DFT results

We ran WC on YLuPdZnO6 (R3) and found that its mixing energy relative to Y₂PdZnO₆ and Lu₂PdZnO₆ in the R-3 structure is 0.576 meV per atom.